- URh3B in Pm-3m, No. 221: r²SCAN absorption cross section per particle volume (C<sub>abs</sub>/V) for a small sphere immersed in water, 400 to 700 nm 9.4 μm²/μm³, absorption cross section per particle volume (C<sub>abs</sub>/V) for a small sphere immersed in water, 700 to 1350 nm 2.8 μm²/μm³
- PdAgSn<sub>2</sub> intermetallic in #164: r²SCAN absorption cross section per particle volume (C<sub>abs</sub>/V) for a small sphere immersed in water, 400 to 700 nm 18 μm²/μm³, absorption cross section per particle volume (C<sub>abs</sub>/V) for a small sphere immersed in water, 700 to 1350 nm 2.7 μm²/μm³
- hafnium zirconium nickel germanide HfZr<sub>2</sub>Ni<sub>4</sub>Ge<sub>4</sub> in #71: r²SCAN absorption cross section per particle volume (C<sub>abs</sub>/V) for a small sphere immersed in water, 400 to 700 nm 13 μm²/μm³, absorption cross section per particle volume (C<sub>abs</sub>/V) for a small sphere immersed in water, 700 to 1350 nm 4.5 μm²/μm³
- Pt (platinum) in #139: r²SCAN absorption cross section per particle volume (C<sub>abs</sub>/V) for a small sphere immersed in water, 400 to 700 nm 11 μm²/μm³, absorption cross section per particle volume (C<sub>abs</sub>/V) for a small sphere immersed in water, 700 to 1350 nm 2.1 μm²/μm³
- La<sub>4</sub>ZnGa<sub>3</sub> intermetallic in #139: r²SCAN absorption cross section per particle volume (C<sub>abs</sub>/V) for a small sphere immersed in water, 400 to 700 nm 16 μm²/μm³, absorption cross section per particle volume (C<sub>abs</sub>/V) for a small sphere immersed in water, 700 to 1350 nm 3.8 μm²/μm³
- Mg<sub>5</sub>IrAg<sub>4</sub> intermetallic in #123: r²SCAN absorption cross section per particle volume (C<sub>abs</sub>/V) for a small sphere immersed in water, 400 to 700 nm 17 μm²/μm³, absorption cross section per particle volume (C<sub>abs</sub>/V) for a small sphere immersed in water, 700 to 1350 nm 3.3 μm²/μm³
- W<sub>2</sub>CoRh intermetallic in #139: r²SCAN absorption cross section per particle volume (C<sub>abs</sub>/V) for a small sphere immersed in water, 400 to 700 nm 9.0 μm²/μm³, absorption cross section per particle volume (C<sub>abs</sub>/V) for a small sphere immersed in water, 700 to 1350 nm 3.1 μm²/μm³
- Sc<sub>3</sub>Ag intermetallic in #74: r²SCAN absorption cross section per particle volume (C<sub>abs</sub>/V) for a small sphere immersed in water, 400 to 700 nm 19 μm²/μm³, absorption cross section per particle volume (C<sub>abs</sub>/V) for a small sphere immersed in water, 700 to 1350 nm 5.5 μm²/μm³